Computed values

## hexagonal HgS in P6_3mc
HSEsol results
calculated band gap: 0.34 eV
experimental value: HgS (hexagonal, P3121): band gap 2.0 eV (300 K)